First-principles data

formula	system	theory	calculated smallest direct gap [eV]	energy relative to the unstrained cell [meV/atom]	uniaxial stress, positive in tension [GPa]
tetragonal zircon BiVO$_4$	under uniaxial strain of +1.6% in the [100] direction, other dimensions fixed	HSE06	3.977	1.958	2.633